First-principles data

atomic F adsorbed on α-cristobalite SiO2(101) with 2.4 OSiMe3 and 2.4 OH per nm², coverage 0.61 per nm², reacted: on 1 Si, CH3 came loose from the slab, and in the surface 1 Si-C bond opened
functional: rev-vdW-DF2//r2SCAN+rVV10
remark: not checked against measurements; one of several forms of this termination; other products may be lower
reactive adsorption energy from the gas (negative if exothermic): -3.56 eV

AlEt3 adsorbed on bare α-Al2O3(0001), coverage 0.73 per nm², reacted: split into AlC2H5 (on O) and 2 × C2H5 (on Al), 2 Al-C bonds opened
functional: HSE06-D3//r2SCAN+rVV10
remark: not checked against measurements; counts from the monomer, though the vapour can be largely dimers; other products may be lower
reactive adsorption energy from the gas (negative if exothermic): -4.90 eV